Calculations on a Zn_Si center in β-SiC (charge q = 0, 2S = 2, n_def = 1×10²⁰ cm⁻³) with PBEsol (partly with r²SCAN force constants) + T-matrix and Boltzmann transport (remark: the same calculation in r2SCAN missed its lab check; leaves out scattering by the defect's spin or reorientation; rough, as its spin state depends on the k-points) yield a mean phonon-defect scattering rate from the force-constant change alone (2 THz) of 0.91 ns⁻¹, a mean phonon-defect scattering rate from the force-constant change alone (3 THz) of 5.7 ns⁻¹, a mean phonon-defect scattering rate from the force-constant change alone (4 THz) of 25 ns⁻¹, a mean phonon-defect scattering rate from the force-constant change alone (6 THz) of 180 ns⁻¹, a mean phonon-defect scattering rate from the force-constant change alone (8 THz) of 140 ns⁻¹ and a mean phonon-defect scattering rate from the force-constant change alone (12 THz) of 99 ns⁻¹.
Calculations on a Pd_C center in cubic diamond (C) (q = +1, 1 unpaired spin, defect density 1e20 cm⁻³, without phonon-carrier scattering) with r²SCAN + T-matrix and Boltzmann transport (remark: this method missed its lab check on dopants that give free carriers; leaves out scattering by the defect's spin or reorientation; rough, as its spin state depends on the k-points) yield a mean phonon-defect scattering rate from the force-constant change alone (4 THz) of 3.5 ns⁻¹, a mean phonon-defect scattering rate from the force-constant change alone (6 THz) of 35 ns⁻¹, a mean phonon-defect scattering rate from the force-constant change alone (8 THz) of 370 ns⁻¹, a mean phonon-defect scattering rate from the force-constant change alone (12 THz) of 160 ns⁻¹, a mean phonon-defect scattering rate from the force-constant change alone (16 THz) of 140 ns⁻¹ and a mean phonon-defect scattering rate from the force-constant change alone (24 THz) of 100 ns⁻¹.
With r²SCAN + T-matrix and Boltzmann transport, we obtain for an Al_Ga center in zinc-blende GaAs (N_defect = 1E+20 cm-3, zero defect charge) (remark: this method missed its lab check) a mean phonon-defect scattering rate from the force-constant change alone (0.5 THz) of 0.00014 ns⁻¹, a mean phonon-defect scattering rate from the force-constant change alone (1 THz) of 0.0037 ns⁻¹, a mean phonon-defect scattering rate from the force-constant change alone (1.5 THz) of 0.033 ns⁻¹, a mean phonon-defect scattering rate from the force-constant change alone (2 THz) of 0.41 ns⁻¹, a mean phonon-defect scattering rate from the force-constant change alone (3 THz) of 1.4 ns⁻¹ and a mean phonon-defect scattering rate from the force-constant change alone (4 THz) of 0.065 ns⁻¹.
With PBEsol (partly with r²SCAN force constants) + T-matrix and Boltzmann transport, we obtain for Sb on Ga's site in β-Ga2O3 in C2/m (octahedral Ga site, neutral, 1e20 defects/cm³) (remark: the same calculation in r2SCAN missed its lab check; the longest shear waves are probably too slow) a mean phonon-defect scattering rate from the force-constant change alone (1 THz) of 0.94 ns⁻¹.
Calculations on a Te_Si center in diamond cubic Si (charge +2, defect conc. 1E20 cm-3, w/o free-carrier scattering) with PBEsol (partly with r²SCAN force constants) + T-matrix and Boltzmann transport (remark: the same calculation in r2SCAN missed its lab check on dopants that give free carriers) yield a mean phonon-defect scattering rate from the force-constant change alone (1 THz) of 0.022 ns⁻¹, a mean phonon-defect scattering rate from the force-constant change alone (1.5 THz) of 0.13 ns⁻¹, a mean phonon-defect scattering rate from the force-constant change alone (2 THz) of 0.53 ns⁻¹, a mean phonon-defect scattering rate from the force-constant change alone (3 THz) of 15 ns⁻¹, a mean phonon-defect scattering rate from the force-constant change alone (4 THz) of 55 ns⁻¹ and a mean phonon-defect scattering rate from the force-constant change alone (6 THz) of 27 ns⁻¹.
Calculations on a Si_O center in alpha-Al2O3 in No. 167 (charge state +4, off-site Si (interstitial–vacancy-like), free-carrier scattering neglected, defect concentration 1×10²⁰ cm⁻³) with r²SCAN + T-matrix and Boltzmann transport (remark: this method missed its lab check on dopants that give free carriers; the defect's scattering is probably a little low) yield a mean phonon-defect scattering rate from the force-constant change alone (2 THz) of 3.4 ns⁻¹, a mean phonon-defect scattering rate from the force-constant change alone (3 THz) of 19 ns⁻¹, a mean phonon-defect scattering rate from the force-constant change alone (4 THz) of 120 ns⁻¹, a mean phonon-defect scattering rate from the force-constant change alone (6 THz) of 340 ns⁻¹, a mean phonon-defect scattering rate from the force-constant change alone (8 THz) of 300 ns⁻¹ and a mean phonon-defect scattering rate from the force-constant change alone (12 THz) of 290 ns⁻¹.
With HSE06 (partly with r²SCAN force constants) + T-matrix and Boltzmann transport, we obtain for a H_i center in wurtzite AlN (charge -1, defect conc. 1E20 cm-3, w/o free-carrier scattering) (remark: the same calculation in r2SCAN missed its lab check on dopants that give free carriers; the defect's scattering is probably a little low) a mean phonon-defect scattering rate from the force-constant change alone (2 THz) of 0.17 ns⁻¹, a mean phonon-defect scattering rate from the force-constant change alone (3 THz) of 0.78 ns⁻¹, a mean phonon-defect scattering rate from the force-constant change alone (4 THz) of 2.2 ns⁻¹, a mean phonon-defect scattering rate from the force-constant change alone (6 THz) of 9.6 ns⁻¹, a mean phonon-defect scattering rate from the force-constant change alone (8 THz) of 45 ns⁻¹ and a mean phonon-defect scattering rate from the force-constant change alone (12 THz) of 36 ns⁻¹.
Calculations on a Hf_Ga center in ZnInGaO4 in No. 160 (modeled as ordered, q = +1 defects at 1E20/cm³, no phonon scattering by electrons or holes) with r²SCAN + T-matrix and Boltzmann transport (remark: this method missed its lab check on dopants that give free carriers; the defect's scattering is probably a little low; the real, disordered material conducts heat much less well) yield a mean phonon-defect scattering rate from the force-constant change alone (0.5 THz) of 0.0038 ns⁻¹, a mean phonon-defect scattering rate from the force-constant change alone (1 THz) of 0.060 ns⁻¹, a mean phonon-defect scattering rate from the force-constant change alone (1.5 THz) of 0.32 ns⁻¹, a mean phonon-defect scattering rate from the force-constant change alone (2 THz) of 1.1 ns⁻¹, a mean phonon-defect scattering rate from the force-constant change alone (3 THz) of 35 ns⁻¹ and a mean phonon-defect scattering rate from the force-constant change alone (4 THz) of 24 ns⁻¹.